First-principles data

1. Lu3Au3Sb4 in I-43d, temperature: 600, doping: 19: r2SCAN's bands with HSE06's correction to the gap (without spin-orbit coupling) calculated band gap of the bands used, negative for an overlap 1.00 eV